Calculated properties

DFT-LDA run on tetragonal CuRbC2 (space group P4_2/mmc, no. 131) finished: mean electron mass = 0.37 m_e
EAM (force field) run on PtCu3 (space group Pm-3m) finished: volume = 12 Å³/atom
PET-OMat-S (machine-learned potential) run on LaYNi2Au (space group Pmma), 2 + 2 superlattice finished: bulk modulus = 79 GPa
PET-OMAD-S (machine-learned potential) run on orthorhombic YSi3 (space group Cmcm, no. 63) finished: volume = 18 Å³/atom
WC run on hexagonal CdTe (space group P6_3/mmc, no. 194) finished: density of states within about 0.4 eV of the Fermi level = 0.331 states/eV per atom
HSE run on LaBrClI (space group Pm), 3 + 3 superlattice finished: hole mass (harmonic mean over directions) = 1.344 m_e
GGA-PBEsol run on RbKNb2O6 (space group Amm2), 1 + 1 superlattice finished: energy of formation = -2.6 eV/atom
HSE12 run on monoclinic NiPdFe3Co (space group Pm, no. 6) finished: theoretical band gap = 0.0 eV
HSE run on monoclinic AuKCl4 (space group C2/c, no. 15) finished: theoretical band gap = 3.3 eV
HSE run on hexagonal GaCuZr (space group P6_3/mmc, no. 194) finished: volume = 17 Å³/atom
GGA-PBEsol run on FeCoC (space group P21212), 2 + 2 superlattice finished: mean distance from Fe to its 3 nearest neighbours = 1.895 Å
HSE run on A-type Y2O3 finished: lattice constant a = 3.645 Å, lattice constant c = 5.837 Å, density = 5.584 g/cm³, mean distance to the nearest neighbour = 2.263 Å, mean distance from Y to its 7 nearest neighbours = 2.366 Å; vs experimental value: Y2O3 (cubic, Ia-3): density 5.03 g/cm³ (theoretical density)
HSE run on Fr2ZnCdAs2 (space group P-6m2), 2 + 2 superlattice finished: elastic constant C44 = 10.73 GPa, Poisson's ratio (Hill average) = 0.252, longitudinal speed of sound in a polycrystal = 2.840 km/s, transverse speed of sound in a polycrystal = 1.636 km/s, elastic Debye temperature = 166.0 K
r²SCAN run on tetragonal GaAu3Te4 (space group I-42m, no. 121) finished: volume = 30 Å³/atom
PBEsol+SOC run on tetragonal AlCoGe (space group P4/nmm, no. 129) finished: net moment = 0.1 μB/atom
GGA-PBEsol run on orthorhombic MgCaRbCsSb2 (space group Pmm2, no. 25), 1/1 SL finished: energy of formation = -0.7 eV/atom